DFT results

H$_2$ on Ir(111) with 9.7 preadsorbed O atoms per nm², in-plane cell area 1.03 nm² by rev-vdW-DF2 (remark: the search may have missed a lower arrangement of the layer) => H-H bond length within the adsorbate 0.75 Å